Computed values

Formula	Symmetry	Case	Method	Result
Al4Zr12N9	#193	-	a learned potential, on a structure that the potential relaxed and DFT didn't	MLIP-relaxed volume (no DFT relaxation) 13.96 Å^3/atom; formation energy from a machine-learning potential on its own relaxed structure without DFT relaxation -1.422 eV/atom; ΔE_MLIP vs. competing phases (MLIP-relaxed, not DFT-relaxed) 108 meV per atom
CsCrTe	#129	-	r2SCAN+rVV10	formation energy -0.63 eV/atom
SrLaSbO	#129	-	r2SCAN+rVV10	net magnetization 0.00 μB per atom
orthorhombic MgGeN2	-	(120) slab	r²SCAN	E_surf 1.95 J m⁻²